Calculated properties

Within DD-PBE0 on HSE06 geometries, an yttrium–yttrium defect pair (Y_La–Y_La) in hexagonal La2O3 [#164] (charge -1, spin 1/2, about C1 symmetry, nucleus: La with 7 O at 2.36 to 2.89 Å, 3.73 Å from the atom with the most spin) (remark: the defect's images may have set the spin's place) is found to have a Voronoi spin population of the atom of 0.064 electrons.

The reaction O-Ta(NMe2)4* → O-TaH(NMe2)3* + MeN=CH2 (β-hydride elimination; following O-H* + Ta(NMe2)5 → O-Ta(NMe2)4* + HNMe2; the grafted Ta is bonded to one O of the surface) on α-cristobalite SiO2(101) with a single-silanol surface concentration of 4.9 × 10¹⁴ cm⁻² (A_cell = 1.63 nm²) was studied in r2SCAN+rVV10 (remark: not checked against measurements; a lower path may exist; the saddle may be that of another motion), where its Ea equals 1.83 eV, its reverse activation barrier Ea,r with respect to the adsorbed products equals 0.11 eV and its effective barrier with desorption included (largest climb from any state to a later one along the reaction path) equals 2.24 eV.

a shorted capacitor of wurtzite Al0.67Sc0.33N (0001) on Pt(111) and under Nb-ended NbN(111) (8 cation planes thick, ordered alloy with zigzag chains of the rarer cation, fcc Pt and rock-salt NbN strained to fit the film, abrupt single-domain model, polarized toward the top interface, planes counted from the interface that the polarization points away from) was studied in r2SCAN+rVV10 (remark: not checked against measurements; the top electrode is strained by up to 5.0%), where its local cation–anion polar displacement normal to the interface at cation plane 7 equals 0.45 Å and its local cation–anion polar displacement normal to the interface at cation plane 8 equals 0.42 Å.

NH2* → NH* + H*, Al/Cu-terminated η2-CuAl(001), axes b < c < a was studied in rev-vdW-DF2 (remark: not checked against measurements), where its reaction energy with each species adsorbed separately equals 0.72 eV.